Simulation summary

CoNi6Cu (P4/mmm) was studied in PBEsol+DMFT, where its largest paramagnetic-state d-shell local moment at long times equals 1.318 μ_B and its maximum equal-time d-shell moment equals 1.759 μ_B.
Within r2SCAN meta-GGA, Sn4Pd2La3 (C2/m, #12) is found to have a shortest interatomic distance of 2.712 angstrom.
The (001) surface of RhPt2 (I41/amd) (17.4 Å film) was studied in HSE06 hybrid DFT, where its calculated Eg equals 0.00 eV.
Sb2SSeTe (P2_1/m, #11) was studied in r2SCAN+D3(BJ), where its mean atomic volume equals 28.7 Å³ per atom.
Within GGA-PBEsol, the (101) facet of W2Ca3N6 (I4/mmm, #139) (3.8 Å thick film) is found to have a VBM depth below vacuum of 4.75 eV.
In2V4CN (P-3m1, #164) was studied in r2SCAN meta-GGA, where its a equals 3.007 angstrom and its cell length c equals 13.41 angstrom.
The (11-20) facet of Mo2C (R-3m, #166) (5.9 Å thick film) was studied in PBEsol+DMFT, where its largest paramagnetic-state d-shell local moment at long times equals 0.167 μ_B, its maximum equal-time d-shell moment equals 1.782 μ_B and its quasiparticle mass renormalisation equals 1.131.
Within r2SCAN meta-GGA, Bi substituting for Se (site 1 of 4) in Zn3Se2Te (P3m1) (1 in 16) (remark: doubtful: the moment doesn't fit the electron count, so bands are partly filled on this k-mesh) is found to have a total spin moment per cell of 0.796 μ_B and a maximum atom-resolved spin moment of 0.213 μ_B.
The (001) facet of NiPt3W (C2/c, #15) (8.8 Å thick film) was studied in r2SCAN meta-GGA, where its mean nearest-neighbor separation equals 2.583 angstrom, its z_max − z_min of the slab's atomic positions equals 6.728 angstrom and its shortest interatomic distance equals 2.523 angstrom.
A neutral Al vacancy in YAu8Al4 (P-1) (26-atom cell) was studied in r2SCAN meta-GGA, where its mean radial displacement of the defect's first coordination shell (positive outward) equals -0.049 angstrom and its maximum change in position of a host atom equals 0.150 angstrom.
Ag2Zn2InGa (Pm) was studied in PET-MAD-S 1.6 (machine-learned potential), where its θD from the mean sound velocity equals 157.7 K.
Ni3Co8Rh5 (P3m1, #156) was studied in GGA-PBEsol, where its compression modulus equals 248 GPa.
Within PBEsol+DMFT, the (0001) facet of Al4NiRh2 (R-3m, #166) (6.7 Å thick film) is found to have a largest paramagnetic-state d-shell local moment at long times of 0.036 μ_B, a maximum equal-time d-shell moment of 1.082 μ_B and a quasiparticle mass renormalisation of 1.054.
W incorporated on the Zr sublattice in MAX-phase InZr2N (substituted fraction x = 1/16) was studied in MS-PBEl, where its average DOS within approximately ±0.4 eV of the Fermi level equals 0.407 states/eV per atom.
Hf substituting for Nb in NbNiB (P-62m) (1 in 9) was studied in r2SCAN+SOC (remark: doubtful: the average over energy may be far from the value at the Fermi level itself, and can even change the other way), where its average DOS within approximately ±0.4 eV of the Fermi level equals 0.583 states/eV per atom.
The (11-20) facet of NaKGe2As2 (P3m1, #156) (5.7 Å thick film) was studied in r2SCAN meta-GGA, where its VBM depth below vacuum equals 3.43 eV.